Calculated properties

[rev-vdW-DF2] (0001)-oriented 4H-SiC with bilayer surface steps and an adlayer of H, band of the Si-H stretch of SiH bonded to three C (one mode per cell) at the reacting site before the step H* + H* → H2(g) (at an atom of a step's edge and the lower terrace's nearest (C-H and Si-H); with very narrow terraces), simulation cell of 2.6 nm²: mean length of the stretching bonds = 1.504 Å
[r²SCAN] Ge, O interstitial neighboring an O interstitial (O_i–O_i), at the experimental lattice parameters, charge state 0: Bader charge of Ge (one atom 1.2 Å from the defect's centre) = 1.06 e, Bader charge of Ge (one atom 2.0 Å from the defect's centre) = 0.58 e, Bader charge of Ge (mean over 2 atoms 3.1 Å from the defect's centre, the lower in value of 2 sorts there) = -0.03 e, Bader charge of Ge (one atom 3.1 Å from the defect's centre, the higher in value of 2 sorts there) = 0.55 e, Bader charge of Ge (mean over 2 atoms 3.4 Å from the defect's centre) = 0.01 e, Bader charge of Ge (one atom 3.7 Å from the defect's centre) = 0.08 e
[rev-vdW-DF2] bond cleavage in CH3CH2CH2* yielding CH3CH2CH* and H* on the Mo/N-terminated (001) facet of β-phase Mo2N (remark: this method missed its lab check): activation barrier from the adsorbed reactant = 0.55 eV
[transition-state theory on optB88-vdW//r2SCAN+rVV10] bare Mo(110), reaction Mo(PhEt)2 → C16H19Mo* + H* (by C-H scission; Mo(PhEt)2 = bis(ethylbenzene)molybdenum) at a full inhibitor layer of ethanol (bound by EtOH → C2H5O* + ½ H2; 5.9 per nm²), 1.54 nm² cell, gas at 10 Pa (remark: not checked against measurements; an unconfirmed saddle; with estimated vibrations): Arrhenius activation energy of the reaction from the adsorbed state (250 °C) = 1.02 eV, log10 of the rate constant of the reaction from the adsorbed state in s⁻¹ (250 °C) = 2.7, log10 of the reverse rate constant in s⁻¹ (250 °C) = 3.4, log10 of the reaction probability per collision (250 °C) = -10.6
[r2SCAN-D4//ωB97X-D3(BJ)] gas-phase reaction e + IF3 → IF2 + F⁺ + 2e (remark: not checked against measurements): thermochemical threshold energy at 0 K = 20.50 eV
[optB88-vdW on rev-vdW-DF2 geometries] clean monoclinic HfO2(001), ordered monolayer of the thiol C6H6S (R-SH → RS* + H*, R = phenyl, H* on a surface anion), 2.53 × 10¹⁴ molecules/cm², 2 per cell (remark: this kind of calculation missed its lab check; such changes were mostly too negative; includes a rearrangement of the surface): change in work function on coating (the step in the vacuum level, with no band bending) = -0.71 eV
[rev-vdW-DF2//r2SCAN+rVV10] a-Al2O3 (7.2 OH/nm²), reaction Ru(PhEt)(Et-chd) → Ru(PhEt)* + Et-chd (Ru(PhEt)(Et-chd) = (1-ethyl-1,4-cyclohexadiene)(ethylbenzene)ruthenium), supercell area of 1.11 nm² (remark: not checked against measurements; one patch of a glass that a learned potential made; the slab has a lower form): reaction energy (from the separated reactants to the separated products) = 1.84 eV
[HSE06 on r2SCAN geometries] amorphous indium gallium zinc oxide with an atomic ratio of In:Ga:Zn = 3:1:1, O atom (bonded to 4 In; 3.42 Å from the defect) at an O vacancy holding two H (charge +2; as one H on metal and a hydroxyl; the missing O was bonded to 3 In; nearest metals In at 1.8 Å, In at 2.5 Å, In at 2.7 Å, Zn at 3.3 Å and In at 3.5 Å) (remark: such values missed their lab check; a learned potential made the glass): quadrupole coupling C_Q of ¹⁷O = -2.76 MHz
[PBEsol (partly with r2SCAN force constants) + T-matrix and Boltzmann transport] AlAs, P at the As position (P_As), electrically neutral, 1x10^20 defects/cc (remark: the same calculation in r2SCAN missed its lab check): lattice thermal conductivity at 200 K = 77.0 W/(m K), lattice thermal conductivity at 400 K = 37.5 W/(m K), lattice thermal conductivity at 600 K = 24.0 W/(m K)
[r²SCAN] two-dimensional NbOCl2 monolayer with the NbOI2-type lattice, under +1% biaxial strain, relaxed from a polar initial structure (remark: not checked against measurements): valence band maximum relative to the vacuum above = -6.231 eV, conduction band minimum relative to the vacuum above = -5.055 eV
[LAK + Boltzmann transport with a constant relaxation time] ZrReSi (P-62m), r2SCAN structure (remark: the same calculation in r2SCAN missed its lab check on Hall coefficients for a constant mean free path; so anisotropic that a polycrystal's value can lie far from the mean): ordinary weak-field Hall coefficient at 295 K (negative if electron-like) (field along a) = 7.70 ×10⁻¹⁰ m³/C, ordinary weak-field Hall coefficient at 295 K (negative if electron-like) (field along c) = 29.4 ×10⁻¹⁰ m³/C, ordinary weak-field Hall coefficient at 295 K (negative if electron-like) (averaged over directions) = 14.9 ×10⁻¹⁰ m³/C
[rev-vdW-DF2//r2SCAN+rVV10] Hf(OMe)4 adsorbed on amorphous SiO2 with 2.1 OSiMe3 and 2.1 OH per nm², coverage 0.69 per nm², reacted: HfC4H13O4 (with H from the surface, on O) (remark: not checked against measurements; one small patch, and a learned potential made the glass; counts from the monomer, though the vapour can be largely dimers; the surface is metastable, as it has a lower form; other products may be lower): reactive adsorption energy from the gas (negative if exothermic) = -1.23 eV
[RPBE//rev-vdW-DF2] CH3C(CH)(CH3)NH2* → CH3C(C)(CH3)NH2* + H* on Ni(111): activation barrier from the adsorbed reactant = 0.43 eV
[LAK on r2SCAN geometries] amorphous Ga-Zn oxide (Ga:Zn = 5:1), O atom (bonded to 3 Ga at 1.82 to 1.97 Å), defect-free, quenched sample 2 (remark: such values missed their lab check; a learned potential made the glass): quadrupole coupling C_Q of ¹⁷O = 4.56 MHz
[harmonic transition-state theory on optB88-vdW//rev-vdW-DF2] reaction cyclo[CH2CH2CH2CH2CHCH]* → cyclo[CH2CH2CH2CHCHCH]* + H* on Si-terminated C49-TiSi2(021) (axes a < c < b) (remark: the same calculation in rev-vdW-DF2 missed its lab check on barriers): log10 of the forward rate constant in s⁻¹ (200 °C) = 3.5, log10 of the forward rate constant in s⁻¹ (300 °C) = 5.3, log10 of the forward rate constant in s⁻¹ (400 °C) = 6.5, log10 of the reaction probability per collision from the gas (300 °C) = -2.8
[transition-state theory on rev-vdW-DF2//r2SCAN+rVV10] clean (0001) facet of Ru, reaction Hf(NMe2)4 → C8H23HfN4* + H* (by C-H scission; Hf(NMe2)4 = tetrakis(dimethylamido)hafnium) at a full inhibitor layer of chlorotrimethylsilane (bound by SiMe3Cl → SiC3H8Cl* + ½ H2; 1.9 per nm²), less one molecule per cell,, 1.57 nm² periodic slab, gas held at 10 Pa (remark: not checked against measurements; the inhibitors move aside, over an unknown barrier; the reference layer relaxed to a lower form; with estimated vibrations): Arrhenius activation energy of the reaction from the adsorbed state (250 °C) = 0.26 eV, log10 of the rate constant of the reaction from the adsorbed state in s⁻¹ (250 °C) = 10.6, log10 of the reverse rate constant in s⁻¹ (250 °C) = 5.9, log10 of the reaction probability per collision (250 °C) = 0.0
[HSE] vacancy-compensated Ga-doped Pca2₁ Hf0.5Zr0.5O2, Ga on 6.25% of cation sites and vacancies on 1.56% of O sites, relaxed lattice parameters and positions (zero stress), one Hf15Zr15Ga2O63 SQS, no configurational averaging (remark: not checked against measurements): Hill bulk modulus = 196 GPa, Hill shear modulus = 94 GPa
[r2SCAN+rVV10 on rev-vdW-DF2 geometries] clean monoclinic ZrO2(-111), ordered monolayer of the amine C12H27N (R-NH2 → RNH2*, R = dodecyl) (remark: this kind of calculation missed its lab check): packing density with the lowest energy per molecule (out of 2.25 and 4.51) = 2.25 molecules/nm²
[r²SCAN] Si3Ge (P-4m2) with P on 4.17% of the Si sites (1.5×10²¹ cm⁻³), ordered alloy, periodic array of neutral dopants, site beside 4 Si, at the undoped r2SCAN lattice, site symmetry -42m, no spin-orbit coupling (remark: the same calculation in HSE06 missed its lab check; another form is close in energy, and other methods may prefer it; the sampled k-points may miss some valleys): optical effective mass (undoped host with as many electrons in jellium) = 0.461 m_e, unscreened plasma energy (undoped host with as many electrons in jellium) = 2.12 eV
[r2SCAN ΔSCF on HSE06 geometries] a-ZrO2/a-Al2O3 stack, Zr atom (bonded to 5 O at 2.05 to 2.42 Å; 2.4 Å from the defect's centre; 2.0 Å into the amorphous ZrO2 from the interface) at an O vacancy (charge +1; spin moment 1 μB; 3.1 Å into the amorphous ZrO2 from the interface) in a stack (remark: atoms' shifts narrowly missed their lab check; one small model of the interface; the mean of any spin-split line; includes a wider rearrangement of the stack): core-level Zr 3d binding-energy shift (relative to the mean line inside the amorphous ZrO2 without the defect) = -0.59 eV
[PBE0-D3(BJ)//ωB97X-D3(BJ)] the gas-phase dissociative ionization e⁻ + GaF2(NH2) → GaF2 + NH2⁺ + 2 e⁻ (remark: not checked against measurements): thermochemical threshold energy at 0 K = 14.67 eV
[RPBE + dilute-defect thermodynamics with r2SCAN vibrations] Pt2Al3 (P-3m1), Al-on-Pt antisite defect (Al_Pt) (remark: not checked against measurements): log10 of the equilibrium concentration per lattice site at 400 °C (stoichiometric crystal) = -11.8, log10 of the equilibrium concentration per lattice site at 400 °C (0.2 at.% excess Al) = -2.7, log10 of the equilibrium concentration per lattice site at 400 °C (0.2 at.% excess Pt) = -24.0
[rev-vdW-DF2//r2SCAN+rVV10] hydroxylated β-Ga2O3(010) (5.8 terminal and 5.8 bridging OH/nm²) after adsorption of 0.7 HCl/nm², reaction HCl(g) → HCl(surface, split or whole), cell area 1.37 nm² (remark: not checked against measurements): mean reaction energy (from zero up to this coverage) = -1.38 eV
[LAK on r2SCAN geometries] amorphous InGaZnO4 (a-InGaZnO4), In atom (with a share of the trapped electrons; neighbours O at 2.08, 2.18, 2.21 and 2.27 Å; nearest metal Zn at 3.02 Å; 1.75 Å from the defect) at an O vacancy (charge 0; the missing O was bonded to 3 In; nearest metals In at 1.7 Å, In at 1.8 Å, In at 2.1 Å, Zn at 3.1 Å and In at 3.2 Å) (remark: such values missed their lab check, which had only other elements; a learned potential made the glass): quadrupole coupling C_Q of ¹¹⁵In = 351 MHz, field-gradient asymmetry η = 0.76